Within PW91, Pd₆GeSi₂ (space group P6̄) (under 6 GPa pressure) is found to have a density of states within about 0.2 eV of the Fermi level of 0.236 states/eV per atom.